Calculated properties

PBEsol (partly with r²SCAN force constants) + T-matrix and Boltzmann transport run on zinc-blende AlP (F-43m), Ta on Al's site, charge +2, no free-carrier scattering, 1e20 defects/cm³ (remark: the same calculation in r2SCAN missed its lab check on dopants that give free carriers; the defect's scattering is probably a little low; from a small supercell, whose images affect the defect strongly) finished: mean phonon-defect scattering rate (1 THz) = 2.4 ns⁻¹, mean phonon-defect scattering rate (1.5 THz) = 30 ns⁻¹, mean phonon-defect scattering rate (2 THz) = 440 ns⁻¹, mean phonon-defect scattering rate (3 THz) = 130 ns⁻¹, mean phonon-defect scattering rate (4 THz) = 120 ns⁻¹, mean phonon-defect scattering rate (6 THz) = 88 ns⁻¹
HSE06 (partly with r²SCAN force constants) + T-matrix and Boltzmann transport run on ZnSe (zinc(II) selenide), Sb_Se, q = -1, defect density 1×10²⁰ cm⁻³, without phonon-carrier scattering (remark: the same calculation in r2SCAN missed its lab check on dopants that give free carriers; the defect's scattering is probably a little low; the change in the bonds probably reaches beyond the atoms calculated) finished: mean phonon-defect scattering rate (0.5 THz) = 0.020 ns⁻¹, mean phonon-defect scattering rate (1 THz) = 0.57 ns⁻¹, mean phonon-defect scattering rate (1.5 THz) = 9.6 ns⁻¹, mean phonon-defect scattering rate (2 THz) = 44 ns⁻¹, mean phonon-defect scattering rate (3 THz) = 36 ns⁻¹
HSE06 (partly with r²SCAN force constants) + T-matrix and Boltzmann transport run on wurtzite beryllia (P6_3mc, No. 186), B_O, q = -3, defect density 1×10²⁰ cm⁻³, without phonon-carrier scattering (remark: the same calculation in r2SCAN missed its lab check on dopants that give free carriers; the defect's scattering is probably a little low) finished: mean phonon-defect scattering rate (3 THz) = 1.6 ns⁻¹, mean phonon-defect scattering rate (4 THz) = 5.4 ns⁻¹, mean phonon-defect scattering rate (6 THz) = 46 ns⁻¹, mean phonon-defect scattering rate (8 THz) = 140 ns⁻¹, mean phonon-defect scattering rate (12 THz) = 210 ns⁻¹, mean phonon-defect scattering rate (16 THz) = 260 ns⁻¹
HSE06 (partly with r²SCAN force constants) + T-matrix and Boltzmann transport run on ZnInGaO4 (R3m), Ta on Ga's site, ordered model, charge +2, no free-carrier scattering, 1e20 defects/cm³ (remark: the same calculation in r2SCAN missed its lab check on dopants that give free carriers; the defect's scattering is probably a little low; the real, disordered material conducts heat much less well) finished: mean phonon-defect scattering rate (1.5 THz) = 3.2 ns⁻¹